Relaxed structures from a DFT study of the reaction O-H* + WF6 → O-WF5* + HF (first ligand exchange) on hydroxylated β-Ga2O3(010), with 5.8 terminal OH and 5.8 bridging OH per nm²

They can include metastable forms and reference structures, such as a clean host or a free molecule. Learned potentials proposed many of the starting structures, and made any amorphous part.

A slab (F6Ga48H32O88W), relaxed in r2SCAN+rVV10 with the first 64 atoms held:
175
Lattice="11.595 0 0 -2.9132 11.8541 0 0 0 27.5" pbc="T T F"
H 0.086 2.013 6
H 5.876 2.017 6.003
H 3.481 5.823 6.08
H 9.279 5.826 6.08
H 0.776 6.104 6.14
H 6.575 6.106 6.142
H 3.143 9.469 6.338
H 8.938 9.467 6.337
O 2.661 6.245 6.365
O 8.458 6.245 6.366
O -0.102 5.953 6.536
O 5.697 5.956 6.537
O 2.764 10.25 6.752
O 8.56 10.249 6.751
O -0.211 1.915 6.909
O 5.583 1.913 6.912
H -0.789 7.461 7.334
H 5.008 7.463 7.335
H 4.661 0.448 7.402
H 10.461 0.448 7.402
H -1.98 11.414 7.382
H 3.818 11.414 7.382
H 4.384 3.201 7.571
H 10.173 3.206 7.567
Ga 0.117 4.928 8.009
Ga 5.914 4.929 8.009
Ga 2.827 6.977 7.999
Ga 8.624 6.977 8
O 1.466 0.061 8.066
O 7.263 0.061 8.067
O -1.32 7.886 8.054
O 4.477 7.888 8.054
O 1.3 11.826 8.139
O 7.098 11.827 8.137
O 1.547 3.789 8.156
O 7.344 3.789 8.156
O 4.306 3.982 8.152
O 10.102 3.982 8.155
O 1.374 8.075 8.207
O 7.172 8.075 8.207
Ga 1.709 9.922 8.244
Ga 7.506 9.922 8.243
Ga 1.116 1.959 8.26
Ga 6.912 1.959 8.261
Ga 2.921 4.041 9.534
Ga 8.717 4.042 9.535
Ga 4.236 1.048 9.645
Ga 10.034 1.049 9.644
O 2.686 2.036 9.598
O 8.483 2.036 9.598
O 0.06 5.902 9.586
O 5.857 5.903 9.587
O 2.857 5.961 9.554
O 8.654 5.961 9.555
Ga -0.029 7.827 9.558
Ga 5.768 7.827 9.558
O 0.17 9.835 9.603
O 5.967 9.835 9.604
Ga -1.381 10.825 9.586
Ga 4.416 10.825 9.586
O 2.834 9.941 9.747
O 8.632 9.941 9.747
O 0.026 1.931 9.768
O 5.823 1.93 9.769
O 4.146 3.985 11.05
O 9.945 3.974 11.048
O -1.288 7.879 11.042
O 7.334 3.849 11.128
O 1.542 3.851 11.13
Ga -0.04 4.832 11.061
Ga 5.76 4.842 11.07
Ga 2.901 7.001 11.075
Ga 8.695 7.009 11.068
O 4.508 7.879 11.054
O 1.333 8.012 11.139
O 7.127 8.014 11.137
O 4.279 0.045 11.19
O 10.071 0.049 11.187
Ga 1.333 1.867 11.218
Ga 7.122 1.868 11.222
Ga 1.556 9.99 11.217
Ga 7.344 9.992 11.209
O -1.396 11.812 11.157
O 4.391 11.812 11.158
Ga 2.973 4.047 12.56
Ga 8.767 4.042 12.557
O 0.06 5.897 12.562
O 5.845 5.904 12.573
O 2.829 5.975 12.605
O 8.614 5.957 12.579
Ga -0.111 7.812 12.562
Ga 5.672 7.821 12.585
O 5.889 9.797 12.638
Ga 4.351 1.064 12.735
Ga 10.147 1.076 12.726
O 0.169 1.931 12.732
O 5.961 1.933 12.742
O 2.776 2.061 12.653
O 8.567 2.064 12.655
O 0.098 9.789 12.655
O 8.51 9.942 12.738
Ga -1.47 10.808 12.711
Ga 4.321 10.813 12.718
O 2.716 9.919 12.752
O 4.265 4.032 14.004
O 10.074 4.023 14.001
O -1.394 7.807 14.016
Ga 0.073 4.877 14.068
Ga 5.869 4.887 14.088
Ga 8.609 6.939 14.128
O 4.436 7.829 14.113
O 7.071 7.941 14.143
O 10.064 0.055 14.248
O 1.619 3.892 14.161
O 7.425 3.911 14.163
Ga 2.847 6.974 14.153
O 1.26 7.929 14.194
Ga 1.451 9.954 14.242
Ga 7.249 9.992 14.216
O 4.269 0.027 14.254
Ga 1.397 1.886 14.252
Ga 7.201 1.891 14.261
O -1.434 11.826 14.255
O 4.348 11.829 14.259
Ga 3.207 3.969 15.518
Ga 8.997 3.993 15.52
Ga -0.319 7.869 15.538
O 5.845 9.731 15.522
O -0.001 1.972 15.625
O 5.794 1.988 15.621
O 2.771 2.149 15.623
O 8.574 2.174 15.633
O 0.155 5.918 15.646
O 5.8 5.93 15.609
Ga 5.685 7.856 15.567
O 0.032 9.701 15.579
O 2.742 5.885 15.715
O 8.625 5.877 15.666
O 2.74 9.867 15.749
O 8.555 9.882 15.704
Ga 4.204 1.017 15.826
Ga 9.988 1.016 15.837
Ga -1.412 10.816 15.816
Ga 4.388 10.787 15.812
H 1.773 5.912 15.921
H -0.006 2.715 16.252
H 5.799 2.713 16.268
H -0.382 5.414 16.328
H 5.369 5.405 16.332
H 9.133 6.39 16.365
H 8.016 10.22 16.454
H 2.21 10.287 16.469
O 4.495 4.035 16.875
O 10.334 4.088 16.863
O -1.357 7.461 17.008
F 6.989 7.839 17.166
O 4.721 7.828 17.28
O 1.527 11.826 17.275
O 7.349 11.841 17.288
H 3.814 7.537 17.422
O -1.244 11.563 17.435
O 4.562 11.646 17.372
H -1.789 8.189 17.465
H 0.823 0.053 17.75
H 6.624 0.096 17.71
H 0.663 11.685 17.701
H 6.497 11.666 17.721
H 4.214 4.208 17.778
H 10.03 4.186 17.77
F 6.059 5.822 18.579
F 5.999 9.492 18.844
W 5.972 7.656 18.896
F 7.789 7.477 19.284
F 4.218 7.278 19.477
F 6.035 7.807 20.74

A slab (F6Ga48H32O88W), relaxed in r2SCAN+rVV10 with the first 64 atoms held:
175
Lattice="11.595 0 0 -2.9132 11.8541 0 0 0 27.5" pbc="T T F"
H 0.086 2.013 6
H 5.876 2.017 6.003
H 3.481 5.823 6.08
H 9.279 5.826 6.08
H 0.776 6.104 6.14
H 6.575 6.106 6.142
H 3.143 9.469 6.338
H 8.938 9.467 6.337
O 2.661 6.245 6.365
O 8.458 6.245 6.366
O -0.102 5.953 6.536
O 5.697 5.956 6.537
O 2.764 10.25 6.752
O 8.56 10.249 6.751
O -0.211 1.915 6.909
O 5.583 1.913 6.912
H -0.789 7.461 7.334
H 5.008 7.463 7.335
H 4.661 0.448 7.402
H 10.461 0.448 7.402
H -1.98 11.414 7.382
H 3.818 11.414 7.382
H 4.384 3.201 7.571
H 10.173 3.206 7.567
Ga 0.117 4.928 8.009
Ga 5.914 4.929 8.009
Ga 2.827 6.977 7.999
Ga 8.624 6.977 8
O 1.466 0.061 8.066
O 7.263 0.061 8.067
O -1.32 7.886 8.054
O 4.477 7.888 8.054
O 1.3 11.826 8.139
O 7.098 11.827 8.137
O 1.547 3.789 8.156
O 7.344 3.789 8.156
O 4.306 3.982 8.152
O 10.102 3.982 8.155
O 1.374 8.075 8.207
O 7.172 8.075 8.207
Ga 1.709 9.922 8.244
Ga 7.506 9.922 8.243
Ga 1.116 1.959 8.26
Ga 6.912 1.959 8.261
Ga 2.921 4.041 9.534
Ga 8.717 4.042 9.535
Ga 4.236 1.048 9.645
Ga 10.034 1.049 9.644
O 2.686 2.036 9.598
O 8.483 2.036 9.598
O 0.06 5.902 9.586
O 5.857 5.903 9.587
O 2.857 5.961 9.554
O 8.654 5.961 9.555
Ga -0.029 7.827 9.558
Ga 5.768 7.827 9.558
O 0.17 9.835 9.603
O 5.967 9.835 9.604
Ga -1.381 10.825 9.586
Ga 4.416 10.825 9.586
O 2.834 9.941 9.747
O 8.632 9.941 9.747
O 0.026 1.931 9.768
O 5.823 1.93 9.769
O 4.15 3.971 11.047
O 9.947 3.973 11.046
O -1.293 7.893 11.035
O 4.507 7.881 11.039
O 1.534 3.843 11.138
O 7.343 3.836 11.129
Ga -0.04 4.838 11.071
Ga 5.765 4.828 11.062
Ga 2.902 7.002 11.073
Ga 8.694 7.018 11.056
O 1.333 8.015 11.133
O 7.128 8.026 11.137
O 4.271 0.052 11.185
O 10.069 0.059 11.21
Ga 1.317 1.866 11.225
Ga 7.134 1.861 11.223
Ga 1.549 9.996 11.197
Ga 7.339 10.005 11.219
O -1.399 11.814 11.155
O 4.397 11.812 11.163
Ga -0.116 7.824 12.55
Ga 2.979 4.037 12.559
Ga 8.781 4.039 12.56
O 0.061 5.913 12.563
O 5.846 5.897 12.555
O 2.809 5.951 12.586
O 8.62 5.962 12.558
Ga 5.68 7.817 12.563
O 0.091 9.807 12.644
Ga 4.35 1.086 12.711
O 0.159 1.898 12.749
O 8.585 2.044 12.687
O 2.766 2.066 12.663
O 5.884 9.805 12.668
O 2.712 9.946 12.711
Ga -1.483 10.816 12.71
Ga 4.319 10.828 12.738
Ga 10.148 1.021 12.805
O 5.978 1.92 12.75
O 8.49 9.969 12.753
O 4.282 3.997 14.007
O 10.095 4.077 13.992
O -1.404 7.846 14.009
O 4.399 7.796 14.005
O 7.434 3.933 14.13
Ga 0.093 4.937 14.104
Ga 5.871 4.89 14.073
Ga 2.799 6.952 14.13
Ga 8.606 6.956 14.089
O 1.244 7.939 14.142
O 7.054 7.926 14.142
O 4.268 0.045 14.234
O 1.621 3.914 14.19
Ga 1.471 9.972 14.189
Ga 1.359 1.902 14.276
Ga 7.234 1.902 14.264
Ga 7.236 9.93 14.265
O -1.429 11.834 14.264
O 4.349 11.817 14.305
O 10.059 0.005 14.368
Ga 3.19 4.002 15.519
Ga 9.031 4.05 15.508
Ga 5.462 7.801 15.545
Ga -0.281 7.885 15.503
O 2.864 9.811 15.532
O -0.079 1.981 15.578
O 2.766 2.159 15.644
O 8.588 2.272 15.627
O 5.898 5.924 15.618
O 0.087 5.999 15.645
O 5.872 9.605 15.621
O 0.115 9.721 15.579
Ga 4.226 1.07 15.747
O 5.846 1.975 15.674
O 2.837 5.888 15.673
O 8.634 5.923 15.658
O 8.63 9.871 15.669
Ga -1.346 10.799 15.78
Ga 4.464 10.759 15.88
Ga 9.883 0.985 15.956
H -0.066 2.731 16.197
H 5.754 2.767 16.241
H 8.716 9.081 16.233
H 5.43 5.436 16.337
H -0.377 5.489 16.361
H 3.351 6.41 16.372
H 9.127 6.42 16.357
H 2.442 9.547 16.372
O 8.42 0.052 16.912
O 4.52 4.022 16.864
O 10.334 4.149 16.884
O -1.555 7.821 16.895
O 4.375 7.471 17.013
O 4.449 0.025 17.238
O -1.418 11.726 17.34
H 7.886 0.6 17.508
H 4.072 8.226 17.531
H 0.191 0.313 17.614
O 10.77 0.614 17.664
H 4.235 3.99 17.781
H 10.048 3.995 17.788
H -1.213 8.011 17.774
F 3.76 10.336 17.811
F 1.711 9.337 17.985
H -0.866 11.37 18.058
H 7.339 11.792 18.118
W 2.082 11.091 18.765
F 6.423 0.522 18.855
F 0.263 10.632 19.203
F 4.396 0.551 19.95
F 2.808 10.149 20.199

A slab (F6Ga48H32O88W), relaxed in r2SCAN+rVV10 with the first 64 atoms held:
175
Lattice="11.595 0 0 -2.9132 11.8541 0 0 0 27.5" pbc="T T F"
H 0.086 2.013 6
H 5.876 2.017 6.003
H 3.481 5.823 6.08
H 9.279 5.826 6.08
H 0.776 6.104 6.14
H 6.575 6.106 6.142
H 3.143 9.469 6.338
H 8.938 9.467 6.337
O 2.661 6.245 6.366
O 8.458 6.245 6.366
O -0.102 5.953 6.536
O 5.697 5.956 6.538
O 2.764 10.25 6.752
O 8.56 10.249 6.75
O -0.211 1.915 6.909
O 5.583 1.913 6.912
H -0.789 7.461 7.334
H 5.008 7.463 7.335
H 4.661 0.448 7.402
H 10.461 0.448 7.402
H -1.98 11.414 7.382
H 3.818 11.414 7.382
H 4.384 3.201 7.571
H 10.173 3.206 7.567
Ga 0.117 4.928 8.009
Ga 5.914 4.929 8.009
Ga 2.827 6.977 7.999
Ga 8.624 6.977 8
O 1.466 0.061 8.066
O 7.262 0.062 8.067
O -1.32 7.886 8.054
O 4.476 7.888 8.054
O 1.3 11.826 8.138
O 7.098 11.827 8.137
O 1.547 3.789 8.156
O 7.344 3.789 8.156
O 4.306 3.982 8.152
O 10.102 3.982 8.155
O 1.374 8.075 8.206
O 7.172 8.075 8.206
Ga 1.709 9.922 8.244
Ga 7.506 9.922 8.244
Ga 1.116 1.959 8.26
Ga 6.912 1.959 8.261
Ga 2.921 4.041 9.534
Ga 8.717 4.042 9.535
Ga 4.236 1.048 9.644
Ga 10.034 1.049 9.644
O 2.686 2.036 9.598
O 8.483 2.036 9.598
O 0.06 5.902 9.586
O 5.857 5.903 9.587
O 2.857 5.961 9.554
O 8.654 5.961 9.554
Ga -0.03 7.827 9.558
Ga 5.768 7.827 9.558
O 0.17 9.834 9.603
O 5.967 9.835 9.604
Ga -1.381 10.825 9.586
Ga 4.416 10.825 9.586
O 2.834 9.941 9.747
O 8.632 9.941 9.747
O 0.026 1.931 9.768
O 5.823 1.93 9.769
O 4.149 3.984 11.046
O 9.947 3.979 11.048
O -1.289 7.879 11.042
O 1.543 3.849 11.133
O 7.336 3.852 11.129
Ga -0.037 4.837 11.068
Ga 5.761 4.844 11.072
Ga 2.9 6.999 11.076
Ga 8.695 7.008 11.069
O 4.505 7.881 11.051
O 1.334 8.01 11.139
O 7.126 8.015 11.14
O 4.279 0.042 11.188
O 10.071 0.051 11.189
Ga 1.332 1.865 11.217
Ga 7.124 1.871 11.22
Ga 1.555 9.988 11.218
Ga 7.345 9.993 11.21
O -1.397 11.811 11.157
O 4.394 11.815 11.154
Ga 2.978 4.039 12.556
Ga 8.774 4.048 12.56
O 0.062 5.899 12.57
O 5.839 5.908 12.575
O 2.833 5.967 12.605
O 8.611 5.962 12.584
Ga -0.115 7.812 12.565
Ga 5.669 7.825 12.581
O 5.892 9.8 12.642
Ga 4.353 1.057 12.735
Ga 10.144 1.078 12.727
O 0.17 1.928 12.734
O 5.96 1.932 12.735
O 2.774 2.051 12.654
O 8.567 2.07 12.652
O 0.101 9.789 12.651
O 8.508 9.945 12.739
Ga -1.467 10.804 12.709
Ga 4.322 10.811 12.707
O 2.718 9.919 12.754
O 4.277 3.989 13.992
O 10.078 4.025 14.001
O -1.399 7.835 14.015
Ga 0.08 4.893 14.093
Ga 5.856 4.887 14.087
Ga 8.615 6.945 14.133
Ga 2.837 6.971 14.144
O 4.428 7.843 14.098
Ga 1.395 1.878 14.249
O 1.632 3.903 14.169
O 7.417 3.919 14.165
O 1.27 7.938 14.18
O 7.072 7.949 14.157
Ga 1.455 9.938 14.247
Ga 7.256 9.996 14.222
O 4.347 11.843 14.239
O 4.277 0.01 14.251
O 10.063 0.059 14.252
Ga 7.198 1.908 14.253
O -1.432 11.815 14.258
Ga 3.19 3.948 15.498
Ga 9.001 4.003 15.522
Ga -0.314 7.843 15.545
O 5.845 9.744 15.535
O 0.004 1.985 15.621
O 5.798 1.969 15.624
O 2.764 2.128 15.621
O 8.571 2.178 15.621
O 0.101 5.949 15.619
O 5.787 5.941 15.607
Ga 5.674 7.87 15.554
O 0.046 9.683 15.588
O 2.831 5.86 15.679
O 8.612 5.885 15.673
O 8.546 9.889 15.725
Ga 4.203 1.007 15.814
Ga 9.992 1.037 15.833
O 2.762 9.876 15.802
Ga -1.402 10.796 15.813
Ga 4.405 10.838 15.793
H -0.004 2.732 16.244
H 5.744 2.736 16.223
H -0.373 5.457 16.335
H 5.444 5.413 16.365
H 3.378 6.253 16.377
H 9.13 6.406 16.366
H 8.014 10.276 16.46
H 2.221 10.363 16.483
O 4.493 4.001 16.855
O 10.313 4.058 16.88
O -1.404 7.494 17.004
O 4.397 7.872 17.109
H 3.659 8.507 17.065
O 10.28 0.006 17.281
F 6.728 7.748 17.294
O 1.536 11.812 17.263
H -1.832 8.245 17.426
O -1.222 11.551 17.429
O 4.567 11.679 17.364
H 0.854 0.066 17.739
H 6.634 0.169 17.676
H 0.671 11.655 17.684
H 6.521 11.682 17.724
H 4.224 3.988 17.777
H 10.001 4.141 17.785
F 5.329 6.061 18.549
F 5.977 9.654 18.734
W 5.469 7.892 18.881
F 3.805 8.669 19.242
F 7.172 7.693 19.595
F 5.107 7.384 20.623

A slab (Ga48H32O88), relaxed in r2SCAN+rVV10 with the first 64 atoms held:
168
Lattice="11.595 0 0 -2.9132 11.8541 0 0 0 27.5" pbc="T T F"
H 0.086 2.013 6
H 5.876 2.017 6.003
H 3.481 5.823 6.08
H 9.279 5.826 6.08
H 0.776 6.104 6.14
H 6.575 6.106 6.142
H 3.143 9.469 6.338
H 8.938 9.467 6.337
O 2.661 6.245 6.366
O 8.458 6.245 6.366
O -0.102 5.953 6.536
O 5.697 5.956 6.538
O 2.764 10.25 6.752
O 8.56 10.249 6.75
O -0.211 1.915 6.909
O 5.583 1.913 6.912
H -0.789 7.461 7.334
H 5.008 7.463 7.335
H 4.661 0.448 7.402
H 10.461 0.448 7.402
H -1.98 11.414 7.382
H 3.818 11.414 7.382
H 4.384 3.201 7.571
H 10.173 3.206 7.567
Ga 0.117 4.928 8.009
Ga 5.914 4.929 8.009
Ga 2.827 6.977 7.999
Ga 8.624 6.977 8
O 1.466 0.061 8.066
O 7.262 0.062 8.067
O -1.32 7.886 8.054
O 4.476 7.888 8.054
O 1.3 11.826 8.138
O 7.098 11.827 8.137
O 1.547 3.789 8.156
O 7.344 3.789 8.156
O 4.306 3.982 8.152
O 10.102 3.982 8.155
O 1.374 8.075 8.206
O 7.172 8.075 8.206
Ga 1.709 9.922 8.244
Ga 7.506 9.922 8.244
Ga 1.116 1.959 8.26
Ga 6.912 1.959 8.261
Ga 2.921 4.041 9.534
Ga 8.717 4.042 9.535
Ga 4.236 1.048 9.644
Ga 10.034 1.049 9.644
O 2.686 2.036 9.598
O 8.483 2.036 9.598
O 0.06 5.902 9.586
O 5.857 5.903 9.587
O 2.857 5.961 9.554
O 8.654 5.961 9.554
Ga -0.03 7.827 9.558
Ga 5.768 7.827 9.558
O 0.17 9.834 9.603
O 5.967 9.835 9.604
Ga -1.381 10.825 9.586
Ga 4.416 10.825 9.586
O 2.834 9.941 9.747
O 8.632 9.941 9.747
O 0.026 1.931 9.768
O 5.823 1.93 9.769
O 4.15 3.978 11.047
O 9.948 3.978 11.047
O -1.294 7.88 11.04
O 4.504 7.88 11.04
O 1.542 3.847 11.133
O 7.339 3.847 11.133
Ga -0.035 4.837 11.068
Ga 5.762 4.837 11.068
Ga 2.897 7.002 11.073
Ga 8.695 7.002 11.074
O 1.33 8.014 11.139
O 7.128 8.014 11.139
O 4.275 0.048 11.188
O 10.073 0.048 11.188
Ga 1.33 1.868 11.22
Ga 7.127 1.868 11.22
Ga 1.55 9.992 11.213
Ga 7.347 9.993 11.213
O -1.401 11.813 11.157
O 4.396 11.813 11.158
Ga 2.984 4.041 12.561
Ga 8.782 4.042 12.562
O 0.049 5.902 12.567
O 5.846 5.902 12.568
O 2.815 5.959 12.592
O 8.612 5.959 12.592
Ga -0.127 7.819 12.564
Ga 5.67 7.819 12.565
O 0.09 9.8 12.648
O 5.888 9.799 12.648
Ga 4.354 1.064 12.732
Ga 10.152 1.064 12.732
O 0.173 1.923 12.743
O 5.971 1.923 12.743
O 2.777 2.06 12.659
O 8.574 2.059 12.659
O 2.707 9.941 12.747
O 8.504 9.941 12.747
Ga -1.478 10.813 12.714
Ga 4.32 10.813 12.714
O 4.293 4.007 14
O 10.091 4.007 14
O -1.415 7.843 14.019
O 4.383 7.843 14.019
Ga 0.083 4.893 14.086
Ga 5.881 4.891 14.086
Ga 2.799 6.957 14.137
Ga 8.596 6.955 14.138
O 1.638 3.91 14.17
O 7.436 3.91 14.168
O 1.244 7.944 14.162
O 7.043 7.943 14.163
Ga 1.442 9.958 14.232
Ga 7.24 9.958 14.233
O 4.263 0.032 14.253
O 10.061 0.032 14.252
Ga 1.409 1.896 14.26
Ga 7.208 1.895 14.258
O -1.437 11.828 14.265
O 4.361 11.827 14.265
Ga 3.212 3.994 15.515
Ga 9.01 3.993 15.515
Ga -0.299 7.849 15.529
Ga 5.501 7.848 15.529
O 0.02 1.967 15.643
O 5.817 1.969 15.64
O 2.782 2.165 15.634
O 8.579 2.165 15.636
O 5.906 5.949 15.609
O 0.108 5.951 15.609
O 0.039 9.694 15.583
O 5.836 9.694 15.583
O 2.858 5.888 15.677
O 8.656 5.886 15.678
O 2.736 9.891 15.742
O 8.534 9.891 15.742
Ga 4.208 1.024 15.82
Ga 10.006 1.022 15.819
Ga -1.408 10.799 15.809
Ga 4.388 10.797 15.809
H -0.045 2.749 16.222
H 5.765 2.743 16.23
H -0.346 5.465 16.337
H 5.449 5.463 16.336
H 3.39 6.395 16.358
H 9.189 6.395 16.359
H 2.203 10.311 16.46
H 8.001 10.312 16.46
O 4.531 4.044 16.871
O 10.334 4.042 16.867
O -1.355 7.516 17.02
O 4.447 7.516 17.022
O 1.521 11.844 17.282
O 7.316 11.845 17.284
H -1.744 8.296 17.427
H 4.065 8.296 17.434
O -1.241 11.533 17.44
O 4.555 11.527 17.443
H 0.849 0.095 17.727
H 6.644 0.083 17.734
H 0.647 11.689 17.682
H 6.441 11.686 17.681
H 4.226 4.037 17.781
H 10.035 4.008 17.779

A slab (F5Ga48H31O88W), relaxed in r2SCAN+rVV10 with the first 64 atoms held:
173
Lattice="11.595 0 0 -2.9132 11.8541 0 0 0 27.5" pbc="T T F"
H 0.086 2.013 6
H 5.876 2.017 6.003
H 3.481 5.823 6.08
H 9.279 5.826 6.08
H 0.776 6.104 6.14
H 6.575 6.106 6.142
H 3.143 9.469 6.338
H 8.938 9.467 6.337
O 2.661 6.245 6.365
O 8.458 6.245 6.366
O -0.102 5.953 6.536
O 5.697 5.956 6.537
O 2.764 10.25 6.752
O 8.56 10.249 6.751
O -0.211 1.915 6.909
O 5.583 1.913 6.912
H -0.789 7.461 7.334
H 5.008 7.463 7.335
H 4.661 0.448 7.402
H 10.461 0.448 7.402
H -1.98 11.414 7.382
H 3.818 11.414 7.382
H 4.384 3.201 7.571
H 10.173 3.206 7.567
Ga 0.117 4.928 8.009
Ga 5.914 4.929 8.009
Ga 2.827 6.977 7.999
Ga 8.624 6.977 8
O 1.466 0.061 8.066
O 7.263 0.061 8.067
O -1.32 7.886 8.054
O 4.477 7.888 8.054
O 1.3 11.826 8.139
O 7.098 11.827 8.137
O 1.547 3.789 8.156
O 7.344 3.789 8.156
O 4.306 3.982 8.152
O 10.102 3.982 8.155
O 1.374 8.075 8.207
O 7.172 8.075 8.207
Ga 1.709 9.922 8.244
Ga 7.506 9.922 8.243
Ga 1.116 1.959 8.26
Ga 6.912 1.959 8.261
Ga 2.921 4.041 9.534
Ga 8.717 4.042 9.535
Ga 4.236 1.048 9.645
Ga 10.034 1.049 9.644
O 2.686 2.036 9.598
O 8.483 2.036 9.598
O 0.06 5.902 9.586
O 5.857 5.903 9.587
O 2.857 5.961 9.554
O 8.654 5.961 9.555
Ga -0.029 7.827 9.558
Ga 5.768 7.827 9.558
O 0.17 9.835 9.603
O 5.967 9.835 9.604
Ga -1.381 10.825 9.586
Ga 4.416 10.825 9.586
O 2.834 9.941 9.747
O 8.632 9.941 9.747
O 0.026 1.931 9.768
O 5.823 1.93 9.769
O -1.293 7.877 11.041
O 4.509 7.876 11.041
O 1.542 3.849 11.133
O 7.34 3.849 11.134
O 4.147 3.981 11.057
O 9.947 3.978 11.055
Ga -0.034 4.838 11.07
Ga 5.761 4.838 11.072
Ga 2.899 7.005 11.065
Ga 8.697 6.998 11.077
O 1.332 8.013 11.131
O 7.127 8.007 11.14
O 10.069 0.048 11.186
O 4.277 0.052 11.189
Ga 1.33 1.873 11.215
Ga 7.123 1.874 11.224
Ga 1.55 9.994 11.213
Ga 7.343 9.99 11.209
O -1.405 11.818 11.15
O 4.397 11.82 11.159
Ga 2.981 4.049 12.577
Ga 8.782 4.042 12.568
O 0.035 5.896 12.574
O 5.843 5.887 12.582
O 2.803 5.966 12.584
O 8.61 5.951 12.596
Ga -0.119 7.815 12.561
Ga 5.677 7.808 12.566
O 0.09 9.797 12.631
O 5.884 9.798 12.647
Ga 4.357 1.073 12.729
Ga 10.146 1.063 12.728
O 0.163 1.933 12.74
O 2.775 2.064 12.651
O 8.573 2.07 12.67
O 2.714 9.947 12.74
O 8.497 9.933 12.735
Ga -1.482 10.799 12.694
Ga 4.322 10.823 12.719
O 5.97 1.941 12.752
O 4.247 4.04 14.049
O 10.093 4.008 14.039
O -1.424 7.827 14.01
O 4.388 7.834 14.015
Ga 0.077 4.895 14.105
Ga 5.854 4.882 14.11
Ga 8.582 6.945 14.144
Ga 2.794 6.985 14.107
O 1.249 7.982 14.132
O 4.287 0.038 14.244
O 10.044 0.039 14.245
Ga 1.415 1.872 14.226
O 1.627 3.912 14.171
O 7.43 3.914 14.194
O 7.033 7.931 14.16
Ga 1.443 9.972 14.224
Ga 7.226 9.962 14.22
O -1.416 11.803 14.234
Ga 7.218 1.903 14.274
O 4.363 11.839 14.273
Ga 8.996 4.011 15.532
Ga 5.491 7.842 15.535
Ga -0.342 7.887 15.518
O 2.78 2.132 15.595
Ga 3.127 3.982 15.568
O 5.901 5.945 15.634
O 0.162 5.998 15.609
O 0.034 9.715 15.577
O 5.82 9.683 15.574
O 0.083 1.929 15.686
O 5.828 1.98 15.658
O 8.629 2.186 15.653
O 2.772 5.939 15.689
O 8.705 5.881 15.69
O 2.73 9.896 15.739
O 8.52 9.883 15.693
Ga 4.217 1.026 15.811
Ga 10.041 1.013 15.832
Ga -1.439 10.787 15.798
Ga 4.385 10.799 15.817
H 1.085 5.922 15.942
H 5.761 2.753 16.246
H 0.638 1.664 16.446
H 5.42 5.467 16.353
H 9.234 6.448 16.356
H 3.338 6.457 16.36
H 7.982 10.233 16.442
H 2.193 10.311 16.457
O 4.46 4.065 16.885
O -1.526 7.682 16.931
O 4.379 7.502 16.989
O 10.16 4.05 17.131
F 1.261 4.049 17.233
O 7.285 11.762 17.247
O -1.366 11.81 17.285
O 1.496 11.835 17.269
H 4.015 8.273 17.433
O 4.542 11.539 17.443
H 6.63 0.086 17.745
H -1.092 7.333 17.717
H 0.629 11.724 17.693
H 6.415 11.665 17.674
H 4.146 4.072 17.794
H -2.184 11.748 17.798
W -0.232 4.047 18.439
F -0.114 2.199 18.513
F -0.063 5.912 18.52
F 1.109 4.036 19.766
F 10.115 4.087 19.787
